Calculated properties

Compound & Space group & System & Theory & Remark & Result & measured \\
\hline
LiCu2VF7 & C2/c & - & r²SCAN & - & total magnetic moment per atom 0.21 μB per atom & - \\
SnGe & P63/mmc & - & GGA-PBEsol & - & bulk modulus 53 GPa & - \\
MgZn2Se3 & Imm2 & - & WC & - & volume per atom 24.3 Å^3/atom & - \\
PbCaRu2O6 & I-42m & - & r²SCAN & - & density of states within about 0.2 eV of the Fermi energy 0.319 states/eV per atom; spin polarisation in the vicinity of the Fermi level -82.60 %; highest spin moment of any atom 1.418 μ_B & - \\
Ba2LaNbO6 & C2/m & +1% biaxial strain in the (100) plane & GGA-PBE & - & calculated lowest direct band-gap energy E_dir 3.165 eV & - \\
Ag2FeGeO4 & Pc & - & r²SCAN & - & total magnetic moment per atom 0.53 μB per atom & - \\
HfTi4Cr2N7 & R3m & - & r²SCAN & doubtful: it includes the strain energy of another functional's geometry & E_form -1.58 eV/atom & - \\
Sn7Si5 & P3m1 & +2.4% uniaxial strain along [11-20] & GGA-PBEsol & - & mean lateral strain ε_lat -0.739 % & - \\
InGaAl4N6 & Cm & -1.5% uniaxial strain along [100] & GGA-PBEsol & - & volume per atom 11.3 Å^3/atom & - \\
WMoO6 & - & isolated sheet, -1.2% uniaxial strain along a shortest lattice vector & PW91 & doubtful & valence band maximum below the vacuum level 8.05 eV & - \\
AuCuNiSn & Pmn21 & -0.5% uniaxial strain along [001] & GGA-PBE & - & volume per atom 15.5 Å^3/atom & - \\
Ge2SSe3 & C2 & -0.8% uniaxial strain along [001] & PET-MAD-S 1.6 (machine-learned potential) & - & volume per atom 27.0 Å^3/atom & - \\
Sr3NdMn2O8 & Amm2 & - & PBE+U & - & E_form -2.88 eV/atom & - \\
CdZn2SSe2 & P3m1 & at 1.5 GPa & GGA-PBEsol & - & volume per atom 22.6 Å^3/atom & - \\
BaCrSi2O7 & Cmcm & - & PBE+U & - & volume per atom 13.6 Å^3/atom & - \\
CsYMoWO8 & P3m1 & - & CHGNet 0.3.0 (machine-learned potential) & without LO-TO splitting & highest-frequency Γ mode without LO–TO splitting 929 1/cm & - \\
AlTiCN & R3m & - & GGA-PBEsol & - & density of states within about 0.2 eV of the Fermi energy 0.074 states/eV per atom & - \\
Hg4ZnTe5 & R3m & - & RPBE & doubtful: it includes the strain energy of another functional's geometry & E_form -0.09 eV/atom & - \\
BaSrTi2O6 & Pm & +2.25% uniaxial strain along [010] & rigid-ion Morse (force field) & doubtful & total energy per atom referenced to zero strain 2.712 meV/atom; tension-positive uniaxial stress 3.050 GPa & - \\
CuGaOS & P3m1 & - & PW91 & - & density of states within about 0.2 eV of the Fermi energy 0.308 states/eV per atom & - \\
CuInSe2 & P63/mmc & - & r2SCAN+D4 & - & E_form -0.37 eV/atom & CuInSe2 (I-42d): formation enthalpy = -200 kJ/mol \\
TiPt2S2Se4 & - & sheet, +2% uniaxial strain along a shortest lattice vector & GGA-PBE & doubtful & valence band maximum below the vacuum level 5.64 eV & - \\
KCu2Se2 & I4/mmm & - & GGA-PBEsol & - & product of resistivity and electron mean free path along the c direction 95.87 10⁻¹⁶ Ω m² & - \\
GeSb2Se4 & R3m & - & rVV10 & - & volume per atom 27.3 Å^3/atom & - \\
AlCoPtNi & Pmmm & - & GGA-PBEsol & - & density ρ 11.55 g/cm^3; average nearest-neighbor distance 2.566 Å; length of lattice vector a 3.607 Å; b 3.650 Å; c-axis lattice parameter 3.711 Å; average of the 12 shortest interatomic distances from the Al site 2.585 Å & - \\
SiGe5N8 & Pm & +1.6% biaxial strain in the (001) plane & r²SCAN & - & total energy per atom referenced to zero strain 7.012 meV/atom; mean biaxial stress (tension positive) 5.947 GPa & - \\
Sr2ZrSnO6 & Pmm2 & - & GGA-PBEsol & - & volume per atom 13.8 Å^3/atom & - \\
Mg2SnSiN4 & I-4 & +1.6% uniaxial strain along [001] & r²SCAN & - & lowest zone-center optical phonon frequency (negative if imaginary) 232.3 1/cm; direction-averaged optical dielectric constant 4.820; n_∞ (orientational average) 2.196; birefringence (n_e − n_o) 0.085 & - \\
Hf3ZrN4 & Imm2 & +1% uniaxial strain along [010] & TPSS & - & density of states within about 0.2 eV of the Fermi energy 0.257 states/eV per atom & - \\
CdMnTe2 & R3m & - & LDA & not the ground state & highest spin moment of any atom 4.772 μ_B & - \\
MgFeO2 & R-3m & -0.8% biaxial strain in the (0001) plane & GGA-PBEsol & - & length of lattice vector a 2.931 Å; c-axis lattice parameter 15.11 Å; density ρ 4.968 g/cm^3; average nearest-neighbor distance 2.090 Å; shortest Mg–neighbor distance in the first coordination shell 2.070 Å; maximum first-shell Mg–neighbour separation r_max 2.070 Å & - \\
Cu2InAlO4 & P2/m & - & GGA-PBE & doubtful & static dielectric constant 9.8 & - \\